Crystal, Symmetry, Functional, Remark, net spin moment [μ_B/atom]
EuMnCoP2, "I-4m2, tetragonal", r2SCAN meta-GGA, doubtful: it relaxed to a cell whose proportions differ from the given one's by over 8%, 1.78